Calculated properties

rev-vdW-DF2 predicts that Ba4O3 in R-3m has a calculated band gap of 0.00 eV.
a learned potential, harmonic, on a structure that the potential relaxed and DFT didn't predicts that Zr5Si3B in P63/mcm has a lowest optical phonon at Γ (negative if imaginary) by a learned potential of 88 cm⁻¹, a highest phonon at Γ without the LO shift by a learned potential of 540 cm⁻¹, a lowest phonon among the waves that double the cell (negative if imaginary) by a learned potential of 81 cm⁻¹, a most imaginary phonon (negative, or 0 if there is none) by a learned potential of 0 cm⁻¹, a top of the phonon spectrum by a learned potential of 540 cm⁻¹ and a mean phonon frequency by a learned potential of 247 cm⁻¹.